Simulation summary

Formula  Case  Theory  Remark  Result
RhCl(CO)* dissociation into RhCl* and CO* on O-precovered Rh(111) (7.9 O/nm²)  periodic surface cell of 1.01 square nanometres  rev-vdW-DF2  the barrier may be too high, as the path starts above the reactants' lowest state; the layer rearranges into a higher form than its reference, and a lower one may exist; the search may have missed a lower arrangement of the layer  Rh-C distance in the transition state (breaking bond) 2.63 Å; magnitude of the transition state's imaginary frequency (rigid slab) 95 cm-1; net Bader charge on the adsorbate in the transition state -0.15 e; zero-point correction to the forward barrier -0.02 eV
an isolated pair of neutral Al and Rh atoms  lowest electronic state found, spin-unrestricted  scalar-relativistic ωB97M-V  unlike r2SCAN's  net number of unpaired spins (0.4 Å apart) 0.00; net number of unpaired spins (0.45 Å apart) 0.00; net number of unpaired spins (1 Å apart) 0.00